{"compound": "bilayer of GaSe-type GaInS2 (S-In-Ga-S from the bottom) on SnS2 with its upper layer shifted 5/12 of the cell's long diagonal from AbC CaaC stacking", "system": "A/B/C positions listed from the lowest plane, anions capitalized, commensurate cell from straining to a common lattice, AbC AbbA is at 1/3", "method": "r²SCAN+rVV10", "remark": "not checked against measurements", "energy relative to AbC AbbA stacking [meV per unit cell]": 8.02, "distance from the top atomic plane of the lower layer to the bottom atomic plane of the upper layer [angstrom]": 3.142, "potential step (top vacuum minus bottom vacuum) [mV]": 435.8}
{"compound": "bilayer of GaSe-type GaInS2 (S-Ga-In-S from the bottom) on HfSe2 midway between AbC AbbA and AbC BccB stacking", "system": "site letters run upward, cations lowercase and anions uppercase, layers constrained to equal in-plane lattice constants", "method": "optB86b-vdW", "remark": "not checked against measurements; sensitive to the choice of valence shells", "energy relative to AbC AbbA stacking [meV per unit cell]": 25.78, "distance from the top atomic plane of the lower layer to the bottom atomic plane of the upper layer [angstrom]": 3.198}